Formula & Symmetry & System & Theory & Remark & Result \\
\hline
tetragonal Pb4CaTe5 & I4/mmm & - & r2SCAN+SOC & - & hole mass (harmonic mean over directions) 0.086 m_e \\
LaScNi2 & Amm2 & - & MACE-MPA-0 (machine-learned potential) & - & shear modulus (Hill average) 20.31 GPa; Young's modulus (Hill average) 55.40 GPa; Poisson's ratio (Hill average) 0.364; longitudinal speed of sound in a polycrystal 3.876 km/s; transverse speed of sound in a polycrystal 1.792 km/s; elastic Debye temperature 222.2 K \\
Bi2STeCl2 & P3m1 & +2% uniaxial strain along [0001], other dimensions held & rVV10 & - & lowest optical phonon at the zone centre (negative if imaginary) 19.66 cm⁻¹ \\
MnP-type PtSi & - & ε = +2% along [001], all other strain components zero & DFT-HSE06 & - & density of states within about 0.2 eV of the Fermi level 0.182 states/eV per atom; energy relative to the unstrained cell 5.308 meV/atom; uniaxial stress, positive in tension 5.746 GPa \\
trigonal ordered Ga1.5Al1.5NAs2 & P3m1 & at the lattice parameters of In3Al3N2As4 & DFT-r2SCAN & without LO-TO splitting & top optical phonon 641 cm⁻¹ \\
tetragonal Sc3ZnAl2 & P4/mmm & - & MACE-MPA-0 (machine-learned potential) & - & shear modulus (Hill average) 46.68 GPa; Young's modulus (Hill average) 115.8 GPa; elastic constant C11 104.2 GPa; elastic constant C12 55.72 GPa; elastic constant C13 62.05 GPa; elastic constant C33 101.6 GPa \\
cubic MgAg4Sn & F-43m & - & MACE-MPA-0 (machine-learned potential) & - & longitudinal speed of sound in a polycrystal 3.338 km/s; transverse speed of sound in a polycrystal 1.535 km/s; elastic Debye temperature 187.9 K \\
Sr2SnTe3Se & Ama2 & - & N12 & - & mean electron mass 0.40 electron masses \\